TaO (tantalum monoxide) (Pm-3m) was studied in PBEsol, where its constant-volume pressure rise per kelvin at 300 K from DFT-PBEsol equals 4.26 MPa/K and its abs(mean αL) (PBEsol, 300 K) equals 5.1 ×10⁻⁶ K⁻¹. Within PBEsol, NbFeSb (niobium iron antimonide) (F-43m) is found to have a constant-volume pressure rise per kelvin at 300 K from DFT-PBEsol of 3.63 MPa/K and an abs(mean αL) (PBEsol, 300 K) of 6.7 ×10⁻⁶ K⁻¹.